Compound  Symmetry  System  Functional  Remark  Result
BiHAt2  P6_3/mmc, No. 194  -  optB86b-vdW  doubtful: it includes the strain energy of another functional's geometry  E_f -0.1 eV atom⁻¹
ScNi4Al  Cmmm, No. 65  -  DFT (PBEsol)  -  Debye temperature from elastic wave velocities 495.5 K
Tl2BaSn2Te4  C2/m, No. 12  uniaxial strain ε = +1.5% along [010]  MACE-MPA-0 (machine-learned potential)  -  average volume per atom 38 Å³ per atom
Cr6Al2GaC3  C2/m, No. 12  -  r2SCAN meta-GGA  doubtful  alloy formation enthalpy from the R-3m parent compounds Cr2AlC and Cr2GaC 11.87 meV per atom
CsAg2I3  Immm  -  MS1  -  E_f -0.8 eV atom⁻¹
MgCd4Te5  R3m, No. 160  uniaxial strain ε = +2.25% along [1-100]  DFT (PBEsol)  -  average volume per atom 34 Å³ per atom
Nb4B2SnTe  P-6m2  +2.4% uniaxial strain along [11-20]  HSE06 hybrid DFT  -  D(E) averaged from about 0.2 eV below to about 0.2 eV above EF 0.331 states/eV per atom; total energy per atom referenced to zero strain 5.834 meV per atom; uniaxial stress (+ tensile, − compressive) 4.535 GPa
Zn2Cd4SeTe5  P3m1, No. 156  -  WC  -  calculated band-gap energy 0.4 eV
Pd3CuNi2In6  R-3, No. 148  lattice parameters set to Pd3CuAu2In6 values  r2SCAN meta-GGA  -  average nearest-neighbor distance 2.681 Å; average Ni-site bond length (8 nearest neighbors) 2.717 Å
SnGeSi2O8  Cmm2  -  HSE06 hybrid DFT  -  lowest Γ-point phonon frequency excluding acoustic modes (imaginary reported as negative) 182.0 1/cm
L12 TiPd3  Pm-3m, No. 221  -  DFT (PBEsol)  -  room-temperature resistivity 12 micro-ohm cm
Cd3HgSn4Se4  P3m1  -  r2SCAN meta-GGA  doubtful: the cells may differ in a second way, such as a distortion that only some of them made, so their differences needn't come from the stated change  highest zone-center phonon frequency of the computed cell 189.9 1/cm; alloy formation enthalpy from the P3m1 parent compounds HgSnSe and CdSnSe -9.009 meV per atom